Calculated properties

With r2SCAN+rVV10, we obtain for K7TaAs4 (space group Pmn21) a density of 3.30 g/cm³, an energy above competing phases of -37 meV/atom and a cohesive energy of 2.88 eV/atom.
With r2SCAN+rVV10, we obtain for CdSeO3 (space group R-3) a density of 5.41 g/cm³, an energy above competing phases of 81 meV/atom and a cohesive energy of 3.61 eV/atom.